Formula, Theory, Remark, Electron band mass [m0]
perovskite LaLuO₃, DFT-r2SCAN, doubtful, 2.28